Calculated properties

LaSe(100) [Fm$\bar{3}$m] on a Ba$_2$OTe(001) [P4/nmm] substrate; r2SCAN+rVV10 with HSE06 band edges (remark: this method failed a lab check: a barrier's change between two metals on one substrate); n-type Schottky barrier 0.00597 eV; p-type Schottky barrier 2.41 eV
Al(111) [Fm$\bar{3}$m] on a ZnWO$_4$(010) [P2/c] substrate; r2SCAN+rVV10 with HSE06 band edges (remark: this method failed a lab check: a barrier's change between two metals on one substrate); n-type Schottky barrier 0.228 eV; p-type Schottky barrier 4.12 eV
Im-3m K(111) on C2221 Y3TaO7(110); r2SCAN+rVV10 with HSE06 band edges (remark: this method failed a lab check: a barrier's change between two metals on one substrate); n-type Schottky barrier 0.640 eV; p-type Schottky barrier 4.43 eV
Ti(0001) [P6$_3$/mmc] on an Y$_3$TaO$_7$(110) [C222$_1$] substrate, coincidence cell 2; r2SCAN+rVV10 with HSE06 band edges (remark: this method failed a lab check: a barrier's change between two metals on one substrate); n-type Schottky barrier 0.314 eV; p-type Schottky barrier 4.75 eV